We ran r2SCAN on the (011) surface plane of chalcocyanite (copper sulfate) (outermost layer half a layer of CuO2, subsurface O, from the bulk band edges) and found that its electron affinity χ is 6.49 eV.